Simulation summary

low-density a-InGaZnO4 model with ρ = 5.53 g·cm⁻³, Ga atom (bonded to 4 O; 3.63 Å from the defect) at interstitial H (charge -1; as H on metal; nearest metals Ga at 1.5 Å, Ga at 2.5 Å, Zn at 2.8 Å, Ga at 3.3 Å and Ga at 3.4 Å); HSE06 on r2SCAN geometries (remark: such values missed their lab check; a learned potential made the glass; usually not the lowest form at this charge; includes a lasting rearrangement of the glass); gallium-71 quadrupolar coupling C_Q 8.6 MHz
silica, PKA on the O sublattice, α-quartz type, 2-fold Si coordination, 180 atoms per supercell, 0 K, a single 14.3 eV knock-on event about 3° off [0001], at 68° to the vector to a bonded atom, aimed 1.2 Å wide of the O atom 3.0 Å downrange; RPBE on r2SCAN geometries (remark: not checked against measurements); stored energy of the relaxed damage 7.67 eV